Computed values

compound	symmetry	method	result
Sr3CdPtO6	No. 167	DFT-r2SCAN	principal EFG component V_zz at the Sr site -4.00 ×10²¹ V/m²; quadrupole asymmetry parameter for strontium 0.63; magnitude of the Sr quadrupole coupling constant 29.5 MHz; maximum strontium nuclear quadrupole resonance (NQR) frequency 4.76 MHz; principal EFG component V_zz at the Cd site -9.56 ×10²¹ V/m²; quadrupole asymmetry parameter for cadmium 0.00
Ca8AuGa2	C2/m	DFT-r2SCAN	imaginary part of the interband dielectric function at 3 eV 5.4; imaginary part of the interband dielectric function at 5 eV 3.3
Zr5Sn3Se	No. 193	DFT-r2SCAN	N_4d(E_F) of Zr in states/(eV·Zr atom) 0.57; N_5s(E_F) of Sn in states/(eV·Sn atom) 0.002; N_5p(E_F) of Sn in states/(eV·Sn atom) 0.055; N_4p(E_F) of Se in states/(eV·Se atom) 0.039
Mg3Ti2TaN6	C2/m	DFT-r2SCAN	density of states at the Fermi level 0.21 per eV per atom
La3NiAu3	No. 44	DFT-r2SCAN	principal EFG component V_zz at the Ni site 6.10 ×10²¹ V/m²; quadrupole asymmetry parameter for nickel 0.62; magnitude of the Ni quadrupole coupling constant 23.9 MHz; maximum nickel nuclear quadrupole resonance (NQR) frequency 12.7 MHz
YMoRu	No. 74	DFT-r2SCAN	average partial charge on yttrium by Bader partitioning 1.56 e; average partial charge on molybdenum by Bader partitioning -0.24 e; average partial charge on ruthenium by Bader partitioning -1.32 e
Ta4W5	No. 164	DFT-r2SCAN	product of resistivity and electron mean free path along the least favourable axis 9.48 ×10⁻¹⁶ Ω m²
Y2InAs	No. 63	r2SCAN+rVV10	N_4d(E_F) of Y in states/(eV·Y atom) 0.80; N_5s(E_F) of In in states/(eV·In atom) 0.019; N_5p(E_F) of In in states/(eV·In atom) 0.40; N_4s(E_F) of As in states/(eV·As atom) 0.001; N_4p(E_F) of As in states/(eV·As atom) 0.053